Calculated properties

r2SCAN predicts that a neutral Pd vacancy (V(Pd)) in ScPdPtGa (space group F-43m) (Pd-rich) has a formation energy of 0.43 eV.